Computed values

compound	system	method	remark	triply degenerate eigenvalue of the elastic dipole tensor (> 0 for dilatation of the crystal) [eV]
fluorite-type nickel disilicide	S_Si	RPBE	not checked against measurements	3.1